DFT results

DFT-HSE06 predicts that Pb<sub>Si</sub> in α-quartz silica (No. 154) (charge-state-specific ground-state geometry) (remark: a doubtful state; not checked against measurements) has a ΔE<sub>f</sub> (q = -2, E<sub>F</sub> = E<sub>VBM</sub>) at a hydrostatic volume change ΔV/V<sub>0</sub> = -1.5% of 97 meV, a ΔE<sub>f</sub> (q = -2, E<sub>F</sub> = E<sub>VBM</sub>) at a hydrostatic volume change ΔV/V<sub>0</sub> = +1.5% of -98 meV, a change in defect formation energy at -1% strain under uniaxial stress along [100] for charge state -2, most favorable orientation, Fermi level at the VBM of 29 meV and a change in defect formation energy at +1% strain under uniaxial stress along [100] for charge state -2, most favorable orientation, Fermi level at the VBM of -148 meV.
ωB97X-D3(BJ) gives the gas-phase protonolysis TS for SiCl<sub>4</sub> + HN(CH<sub>3</sub>)<sub>2</sub> → SiCl<sub>3</sub>N(CH<sub>3</sub>)<sub>2</sub> + HCl (S = 0 pathway) an incipient H–Cl bond distance of 1.78 Å and a Mayer bond index for the forming H-Cl bond of 0.39.
r²SCAN-D4//PBE0-D3(BJ) predicts that the gas-phase reaction SiMe2(OMe)2 → SiMe2(OMe) + OMe (remark: not checked against measurements) has a bond dissociation enthalpy at 298 K of 469.4 kJ/mol.
r²SCAN+rVV10 predicts that a surface Zr atom (bonded to 5 F and 4 O; 2.1 Å below the surface's top heavy atom; one of 3 alike) of fluorinated monoclinic ZrO<sub>2</sub>(-111) with a surface F density of 18.0 × 10¹⁴ cm⁻² (remark: the surface is metastable, as it has a lower form) has a smallest bond length d(Zr–F) of 1.90 Å, a longest Zr-F bond distance of 2.37 Å, a smallest bond length d(Zr–O) of 2.16 Å and a longest Zr-O bond distance of 2.56 Å.
RPBE ΔSCF on r²SCAN+rVV10 geometries predicts that a surface Al atom (bonded to 6 Ni and 4 Al, and to C of the adsorbate; 0.1 Å above the adsorbate-free surface's top heavy atom; one of 2 alike) beside intact adsorbed thiophene on clean NiAl(110) (θ = 1.08 nm⁻²) (remark: its lab check passed, but had no case like this; its calibration, in a metal, may not carry over) has an Al 2p3/2 core-level binding energy (CLBE, Fermi-level reference, aligned to one measured peak) of 72.53 eV.
RPBE gives Co-vacancy-assisted migration of Co-site Ta in fluorite-type cobalt disilicide (No. 225) (path: the lowest for long-range travel) (remark: not checked against measurements) an activation energy for migration of 2.40 eV, a migration volume (positive if pressure raises the barrier) of 5.9 Å^3, a strain derivative of the migration barrier for biaxial strain in the (001) plane (tensile positive), minimum over orientations of -212 meV/%, a biaxial strain sensitivity of the activation energy for migration, (001) plane, tension positive, signed maximum over orientations of 110 meV/%, a minimum strain derivative of the migration barrier over orientations, uniaxial stress along [100] (tensile strain positive) of -111 meV/% and a max. dE_m/dε over orientations (uniaxial stress ∥ [100], tensile ε > 0) of 87 meV/%.
r²SCAN+rVV10 gives the reaction C (adatom) + Sb (top layer) → C (top layer) + Sb (adatom) (incorporation of an adatom) on clean Sb-terminated Si(001)-(2×1) (A = 2.36 nm² per surface cell) (remark: a structure isn't fully relaxed) a ⟨r⟩ of the C–host bonds with C in the adatom position of 2.08 Å.
r²SCAN+rVV10 gives the band of the Mo-C stretch of C bonded to Mo and O (one mode per cell) at the reacting site after the step Mo(CO)6 → Mo(CO)5* + CO on OH-covered monoclinic HfO<sub>2</sub>(-111) (2.3 terminal OH nm⁻², 2.3 bridging OH nm⁻²) (in-plane cell area of 1.3 nm²) (remark: not checked against measurements; the product may have lower forms) a per-cell infrared absorption intensity for light polarized normal to the surface of 8.1 km/mol.
DFT-r2SCAN predicts that Na<sub>Zn</sub> in ZnO (zinc oxide) (charge-state-specific ground-state geometry) (remark: not checked against measurements) has a relaxation volume at charge -1, Fermi level at the top of the valence band of 4.1 Å^3, an Ω<sub>rel</sub> for q = -1 with E<sub>F</sub> at the conduction-band minimum of 2.4 Å^3, a biaxial strain coefficient of the formation energy ((001) plane, tensile strain positive) in charge state -1, Fermi energy at the valence-band maximum of -40 meV/% and a first derivative of the defect formation energy with respect to tensile strain, [100] uniaxial stress, q = -1, Fermi level pinned at the top of the valence band of -11 meV/%.
transition-state theory on optB88-vdW//r²SCAN+rVV10 gives the reaction Ru(EtCp)* + H2 → RuH(EtCp)* + H* (with that H on an atom that held the fragment) on amorphous WO3 with 4.1 OH per nm² (a model of tungsten's native oxide), carrying the product of O-H* + Ru(EtCp)2 → O-Ru(EtCp)* + EtCpH (1.46 nm² supercell, gas pressure 10 Pa) (remark: not checked against measurements; may be too low, as electrons probably enter the slab's coarsely sampled conduction band; one patch of a glass that a learned potential made) an Arrhenius activation energy at 250 °C, relative to the adsorbed state of 1.21 eV, a log10(k/s⁻¹) from the adsorbed state at 250 °C of 1.4, a log10 of the reverse rate constant in s⁻¹ at 250 °C of 9.0 and a log10(r<sub>fwd</sub> / s⁻¹) per site at 250 °C, reverse reaction neglected of -6.4.
As measured, BN (cubic, F-43m) has a defect level below the conduction band of 0.32 eV (single crystal, for S, donor, activation energy). DD-RSH-CAM + a hydrogenic model with r²SCAN's band mass gives S<sub>N</sub> in BN (boron nitride) (No. 216) (remark: this method missed its lab check) a transition level ε(0/+) measured from the VBM of 6.43 eV and a donor ionization energy (0/+) of 0.11 eV.
PBE0-D3(BJ)//ωB97X-D3(BJ) gives electron-impact ion-pair formation from gas-phase Ag(NH<sub>3</sub>) giving NH<sub>3</sub>⁺ + Ag⁻ (remark: not checked against measurements) a 0 K thermochemical threshold energy of 9.14 eV.